compound	system	functional	remark	transition level above the valence band top at a hydrostatic volume change of -1.5% (+1/-1) [eV]	transition level above the valence band top at a hydrostatic volume change of +1.5% (+1/-1) [eV]	transition level above the valence band top at -2% biaxial strain in the (001) plane (+1/-1) [eV]	transition level above the valence band top at +2% biaxial strain in the (001) plane (+1/-1) [eV]	transition level above the valence band top at -1% strain under uniaxial stress along [100] in the most favourable orientation (+1/-1) [eV]	transition level above the valence band top at +1% strain under uniaxial stress along [100] in the most favourable orientation (+1/-1) [eV]
alpha-alumina	complex of a Ga substitutional on Al and a F substitutional on O (Ga(Al)–F(O)), lowest formation energy configuration for each q	HSE06	its two charges lie on unlike sites or axes; not checked against measurements	6.700	6.463	6.783	6.113	6.625	6.506